{"formula": "cubic In2O3", "case": "Mo_{In}-Al_{In} associate, lowest-energy configuration for each charge state", "xc": "DD-r2SCAN", "remark": "not checked against measurements", "defect relaxation volume in charge state +1 at E_F = E_VBM [Å3]": -14.8, "V_rel (q = +1, E_F = CBM) [Å3]": -9.1}
{"formula": "AlAs", "case": "diffusion of interstitial In, path: the lowest for long-range travel, charge +3", "xc": "DFT (PBEsol)", "remark": "a rival form or path lies close; not checked against measurements", "volume of migration, defined as +∂E_m/∂p [Å3]": -1.8, "dE_m/dε for in-plane biaxial strain, (001) plane (ε > 0 in tension, min. over orientations) [meV/%]": 8, "maximum ∂E_m/∂ε_biax over orientations, (001) plane, tensile strain positive [meV/%]": 8, "lower limit over orientations of the slope of hopping barrier versus tensile strain, uniaxial loading along [110] [meV/%]": -26, "highest change in migration barrier per unit tensile strain over all orientations, uniaxial stress along [110] [meV/%]": 34}
{"formula": "Sb2Te3", "case": "recoil event initiated on the tellurium sublattice, tetradymite-type (R-3m), 3-fold Sb coordination of the PKA, 140 atoms, 0 K, r2SCAN+rVV10 lattice constants, PKA launched ~3° from the bond vector to one neighbour, 3° from the nearest PKA→neighbour bond vector, polar angle 53° from c, passing 0.2 Å from the Sb atom 3.0 Å along its path", "xc": "r2SCAN molecular dynamics", "maximum PKA displacement at a recoil energy of 32.6 eV [Å]": 1.56, "maximum PKA displacement at a recoil energy of 35.7 eV [Å]": 1.60}
{"formula": "wurtzite ZnS with Cd on 50% of the cation sites", "case": "stress-free, one quasi-random Zn24Cd24S48 cell", "xc": "r2SCAN+rVV10", "remark": "not checked against measurements", "κ_⊥ (static, perpendicular to c, fixed strain)": 8.58, "ε_∥(0) for E ∥ c at fixed strain": 9.09, "electronic dielectric constant in the basal plane": 5.46, "ε∞ (E ∥ c)": 5.56}